Within r²SCAN, Ni2Pd4Pt3V [P2/m] is found to have a magnetic moment of 0.30 Bohr magnetons per atom.